First-principles data

compound	symmetry	system	method	remark	result
tetragonal GaRh$_2$BaAs	I4mm	(100)-oriented surface, slab thickness = 6.3 Å	HISS	doubtful: it includes the strain energy of another functional's geometry	surface energy per unit area 1.20 J/m^2
monoclinic Cr$_5$CsS$_8$	C2/m	chlorine substitutional on sulfur (site 1 of 4), 6.25% Cl doping	r²SCAN0	not the ground state	calculated widest DOS gap near the Fermi level E$_F$ 1.214 eV; total spin magnetic moment of the cell 31 μB; largest atomic spin magnetic moment 3.390 μB